Formula; Symmetry; Case; Theory; Remark; Result
methylated amorphous SiO2 with 2.8 × 10¹⁴ Si-CH3/cm² and 1.4 × 10¹⁴ OH/cm² (SiOCH model); -; reaction OH* + HexSH → C6H13S* + H2O (HexSH = hexanethiol), surface cell area 1.45 nm²; ωB97M-V//r²SCAN+rVV10; "not checked against measurements; one patch of a glass that a learned potential made; the slab may have a lower form"; "reaction energy (from the separated reactants to the adsorbed products) -0.09 eV; reaction energy (from the separated reactants to the separated products) 0.24 eV; desorption energy of the gaseous product 0.34 eV"
RhAl (rhodium aluminide); Pm-3m; Mn_Rh at the (110) APB, fault vector 1/2[1-11], slid laterally off the ideal configuration; DFT (r2SCAN); not checked against measurements; segregation energy (on the site nearest the fault plane, negative if bound) -0.754 eV
O-vacancy defect near the interface between Al2O3 and Ge(001); -; Al2O3/Ge(001) interface 1 (upper Ge face), 1.4 Å into the a-Al2O3, site coordinated by 1 Al and 1 Ge; HISS; "one site in one model; one charge is only metastable; includes a wider rearrangement of the stack; the carrier is trapped on other atoms nearby; the same calculation in HSE06 missed its lab check"; transition level above valence band of Ge (+1/0) -0.14 eV
amorphous In-Zn mixed oxide with a molar In-to-Zn ratio of 2:1; -; "In atom (neighbours O at 2.05, 2.08, 2.16, 2.17 and 2.28 Å; nearest metal Zn at 3.07 Å; 2.37 Å from the defect) at interstitial H (charge +1; as a hydroxyl; nearest metals In at 2.4 Å, In at 2.7 Å, In at 2.8 Å, In at 2.9 Å and In at 3.3 Å)"; HSE06 on r²SCAN geometries; "such values missed their lab check, which had only other elements; a learned potential made the glass"; "quadrupole coupling C_Q of ¹¹⁵In -354 MHz; field-gradient asymmetry η 0.36"
ZnO (zinc monoxide); -; substitutional In on the Zn site paired with a vacant Zn site (InZn–VZn), charge 0, spin 1/2, about C1 symmetry, nucleus: O with 3 Zn at 2.00 to 2.01 Å, with the most spin; hybrid DFT (HSE06); -; "principal ¹⁷O hyperfine value (smallest in size) 70.8 MHz; principal ¹⁷O hyperfine value (middle in size) 70.9 MHz; principal ¹⁷O hyperfine value (largest in size) -308 MHz; core-polarization part of the isotropic ¹⁷O hyperfine coupling 109 MHz"
*CH3C(O)CCHC(CCH)CH(CH)CH2 → *CH3C(O)CCHC(CCH)CH(C)CH2 + *H over Ru(10-15); -; -; RPBE//rev-vdW-DF2; -; activation barrier from the adsorbed reactant 0.23 eV
hydroxylated m-ZrO2(-111) with 4.5 bridging OH/nm²; -; reaction MoO2Br2 → MoO2Br* + Br*, surface cell area 1.33 nm²; r²SCAN+rVV10; not checked against measurements; reaction energy (from the separated reactants to the adsorbed products) -2.66 eV
gas-phase dissociative electron attachment e⁻ + IrCp(CO)(SMe2) → Ir(CO)(SMe2) + Cp⁻; -; -; r²SCAN-D4//ωB97X-D3(BJ); not checked against measurements; thermochemical threshold energy at 0 K 1.82 eV
reaction of adsorbed AlH3Cl with adsorbed MoO2Cl to form adsorbed MoHO2Cl and AlH2Cl on Mo(110); -; -; optB88-vdW//rev-vdW-DF2; "the same calculation in rev-vdW-DF2 missed its lab check; a bond is so stretched that an adsorbate may be little more than its pieces; the barrier may be far too high, as the path may not begin at the reactant's lowest pose; the path may not begin at the reactant's pose; only an estimate, as no saddle converged"; activation barrier from the separately adsorbed reactants 1.09 eV
CuAl2 (copper dialuminide); I4/mcm; Cu self-interstitial (Cu_{i}); RPBE + defect scattering theory; not checked against measurements; residual resistivity in the dilute limit (averaged over directions) 3.30 μΩ cm per at.%
Rh (elemental rhodium); Fm-3m; Mo dissolved; PBEsol on r²SCAN geometries; "the same calculation in r2SCAN missed its lab check on differences between solutes; this route is in doubt"; equilibrium activation energy of diffusion by vacancies, from its most stable site 4.33 eV
a-InGaZnO4 obtained at a quenching rate of 270 K ps⁻¹; -; "O atom (bonded to 1 Ga and 3 Zn; 3.25 Å from the defect) at interstitial H (charge +1; as a hydroxyl; nearest metals Zn at 2.2 Å, Ga at 2.4 Å, Zn at 2.6 Å, Zn at 2.7 Å and In at 2.7 Å)"; LAK on r²SCAN geometries; "such values missed their lab check; a learned potential made the glass"; quadrupole coupling C_Q of ¹⁷O -3.12 MHz
the gas-phase dissociative ionization e⁻ + Zn(NHMe)2 → Zn(NHMe)⁺ + NHMe + 2 e⁻; -; -; B2GP-PLYP-D3(BJ)//ωB97X-D3(BJ); "not checked against measurements; a ground state's spin is unsure"; thermochemical threshold energy at 0 K 10.88 eV
anatase TiO2 supercell of 16 formula units with 1 Ti replaced by La and 1 H added interstitially; -; most favorable arrangement found, cell and ions relaxed, space group Pm, axes referred to ideal anatase, a ≤ b; DFT (LDA); the same calculation in r2SCAN+rVV10 missed its lab check; "soft-mode frequency along a 74 cm-1; soft-mode frequency along b 255 cm-1; soft-mode frequency along c 329 cm-1; soft-mode share of the ionic permittivity along a 0.10; soft-mode share of the ionic permittivity along b 0.26; soft-mode share of the ionic permittivity along c 0.12"
w-CuI with a 180° domain wall on (31-40); -; stepped IDB* (a kink each 3½ cells), propagating through movement of those kinks; DFT (PBEsol); "not checked against measurements; a lower form on the path isn't counted"; "wall energy 14.9 mJ/m²; barrier for the whole wall to move one step 41.3 mJ/m²"
Ni3Si (trinickel silicide); Pm-3m; interstitial H diffusion, H surrounded by 2 Ni and 1 Si at the rate-determining saddle point for three-dimensional diffusion; DFT (r2SCAN); -; "vibrational energy ħω of H in the fixed host (lower of two modes across the path) 153 meV; vibrational energy ħω of H in the fixed host (higher of two modes across the path) 216 meV"
gas-phase dissociative electron attachment e⁻ + WCl5(NHMe) → WCl5 + NHMe⁻; -; -; r²SCAN-D4//ωB97X-D3(BJ); not checked against measurements; thermochemical threshold energy at 0 K 2.06 eV
hydroxylated α-Al2O3(0001), with 15.3 bridging OH per nm²; -; "Cl atom (in Cl3Zr; bonded to Zr; accepting an H bond from O; Cl-Zr 2.42 Å; one of 2 alike) of the adsorbed product of the step O-H* + ZrCl4 → O-ZrCl3* + HCl, coverage 0.73 per nm²"; r²SCAN ΔSCF on r²SCAN+rVV10 geometries; "not checked against measurements; the product may have lower forms"; "core-level Cl 2p3/2 binding-energy shift (relative to Cl bonded to Zr in gaseous ZrCl4) -3.20 eV; initial-state part of the Cl 2p3/2 shift (relative to Cl bonded to Zr in gaseous ZrCl4) -2.39 eV; final-state (screening) part of the Cl 2p3/2 shift (relative to Cl bonded to Zr in gaseous ZrCl4) -0.81 eV"
the gas-phase dissociative electron attachment e⁻ + CBr3I → CBr2I⁻ + Br; -; -; B2GP-PLYP-D3(BJ)//ωB97X-D3(BJ); not checked against measurements; thermochemical threshold energy at 0 K -0.07 eV
gaseous P(CF3)Cl2; -; -; PBE0-D3(BJ); -; "P-C distance (centre to ligand) 1.909 Å; P-Cl distance (centre to ligand) 2.037 Å; intrinsic atomic orbital charge on the central P 0.62 e; Bader charge on the central P 1.60 e"
MoP (molybdenum monophosphide); P-6m2; Co diffusion via vacancies, occupying the P lattice site, associated with a missing P atom; PBEsol on r²SCAN geometries; -; magnetic moment of Co (in the lowest state) 0.82 μB
single gas-phase pair of neutral Ar and Ge atoms; -; lowest-lying state found, measured from the free-atom dissociation limit; scalar-relativistic r²SCAN; not checked against measurements; "interaction energy (0.5 Å apart) 1121.4 eV; interaction energy (0.6 Å apart) 607.6 eV; interaction energy (0.7 Å apart) 355.7 eV; interaction energy (0.8 Å apart) 224.1 eV; interaction energy (0.9 Å apart) 148.1 eV; interaction energy (1 Å apart) 99.70 eV"
amorphous In-Zn mixed oxide with a molar In-to-Zn ratio of 1:3; -; "O atom (bonded to 4 Zn; 3.26 Å from the defect) at an O vacancy (charge 0; the missing O was bonded to 1 In and 3 Zn; nearest metals Zn at 1.8 Å, Zn at 1.8 Å, Zn at 1.8 Å, In at 2.2 Å and Zn at 3.1 Å)"; LAK on r²SCAN geometries; "such values missed their lab check; a learned potential made the glass; includes a lasting rearrangement of the glass"; quadrupole coupling C_Q of ¹⁷O -2.18 MHz
gas-phase abstraction Ru(Me-amd)2(CO)2 + H → Ru(CH3NC(CH2)NCH3)(Me-amd)(CO)2 + H2; -; Me-amd: N,N'-dimethylacetamidinate; PW6B95-D3(BJ)//ωB97X-D3(BJ); the same calculation in ωB97M-V missed its lab check on activation energies; activation enthalpy at 298 K (from separated reactants, doublet path) 20.7 kJ/mol
Si (elemental silicon); -; substitutional Sb paired with substitutional Se (SbSi–SeSi), μ_tot(q = +1) = 0 μB, μ_tot(q = 0) = 1 μB; DD-r²SCAN; it has rearranged away from the named sites; "transition level above valence band (+1/0) 0.96 eV; transition level below conduction band (+1/0) 0.19 eV"
gas-phase dissociative electron attachment e⁻ + GaH3(SMe2) → GaH3⁻ + Me2S; -; -; ωB97M-V//ωB97X-D3(BJ); not checked against measurements; thermochemical threshold energy at 0 K 0.46 eV
gaseous IrBr(CO)3; -; name: bromotricarbonyliridium; PBE0-D3(BJ)//ωB97X-D3(BJ); not checked against measurements; "vertical ionization energy 9.07 eV; adiabatic ionization energy 8.91 eV; vertical electron affinity 1.48 eV; adiabatic electron affinity 1.77 eV; anion vertical detachment energy 2.15 eV"
gaseous MoCl5(AsH3); -; -; PBE0-D3(BJ); -; "shortest Mo-Cl distance (centre to ligand) 2.217 Å; longest Mo-Cl distance (centre to ligand) 2.310 Å; Mo-As distance (centre to ligand) 2.710 Å; intrinsic atomic orbital charge on the central Mo 1.15 e; Bader charge on the central Mo 2.05 e"
an isolated pair of neutral Mn and Cd atoms; -; lowest electronic state found, relative to the separate atoms; scalar-relativistic r²SCAN; not checked against measurements; "interaction energy (0.7 Å apart) 581.9 eV; interaction energy (0.8 Å apart) 346.1 eV; interaction energy (0.9 Å apart) 217.0 eV; interaction energy (1 Å apart) 141.3 eV; interaction energy (1.1 Å apart) 94.39 eV; interaction energy (1.2 Å apart) 63.47 eV"
single gas-phase pair of neutral Tc and Ru atoms; -; lowest-lying state found, unrestricted orbitals; scalar-relativistic r²SCAN; spin-contaminated, so the true ground state's may differ; "net number of unpaired spins (0.45 Å apart) 1; net number of unpaired spins (1.4 Å apart) 1; net number of unpaired spins (1.5 Å apart) 1; net number of unpaired spins (1.6 Å apart) 1; net number of unpaired spins (1.8 Å apart) 1; net number of unpaired spins (2 Å apart) 3"
hexagonal MoSe2 (2H, P63/mmc) with 12.5% V occupancy of the Mo site (2.0×10²¹ V atoms/cm³); -; ordered uncharged dopants in a bulk layered crystal, r2SCAN+rVV10-optimized lattice of the undoped material, spin-orbit effects ignored; HSE06 on r²SCAN+rVV10 geometries; "not checked against measurements; its carriers are neither clearly free nor bound; the valence band edge is ill-defined"; "shift on doping of the lowest level into which the valence band edge splits (minority spin) -0.514 eV; spectral weight of the lowest level into which the valence band edge splits (minority spin) 28 %; shift on doping of the second-lowest level into which the valence band edge splits (minority spin) 0.539 eV; spectral weight of the second-lowest level into which the valence band edge splits (minority spin) 69 %"
Ti adsorbed on free-standing single-layer 2H-MoSe2; -; -; hybrid DFT (HSE06); not checked against measurements; binding energy of the free neutral atom to the sheet (positive if bound) 2.17 eV